Simulation summary

ωB97M-V//ωB97X-D3(BJ) run on gas-phase dissociation Sb(NMe2)2⁻ → Sb(NMe2) + NMe2⁻ (remark: not checked against measurements; a ground state's spin is unsure) finished: dissociation energy at 0 K = 2.73 eV
r²SCAN run on amorphous mixed oxide of indium, gallium and zinc in the atomic proportions 5:1:6, O vacancy holding one H (charge 0; as H on metal; the missing O was bonded to 1 In and 3 Zn; nearest metals Zn at 1.9 Å, Zn at 2.0 Å, In at 2.2 Å, Zn at 2.2 Å and Zn at 3.1 Å) (remark: not checked against measurements; a learned potential made the glass; it may ionize in a larger cell; this form is never the stable one in HSE06) finished: standard deviation of the whole ESR pattern from In, Ga and H hyperfine splittings = 47.0 mT, standard deviation of the whole ESR pattern from In, Ga and H hyperfine splittings (without the nucleus that adds most) = 36.8 mT, participation ratio of the spin (as a share of a cell of about 160 atoms) = 0.123
rev-vdW-DF2 run on reaction Rh(CH2CHCHCH2)Cp(g) + 1/2 CH3CH(CH3)OH(g) → Rh(s) + CpH(g) + 1/2 CH3C(CH2)OH(g) + CH2CHCHCH2(g) (remark: this method missed its lab check, putting depositions too far uphill) finished: electronic reaction energy = 0.48 eV, reaction free energy with each gas at 1 bar (200 °C) = -0.48 eV, reaction free energy with each gas at 1 bar (300 °C) = -0.67 eV, reaction free energy with each gas at 1 bar (400 °C) = -0.85 eV
RPBE on r2SCAN geometries run on ZrN (space group Fm-3m), neutral Zr vacancy (V_{Zr}) (remark: not checked against measurements) finished: formation energy (against bulk Zr) = 2.42 eV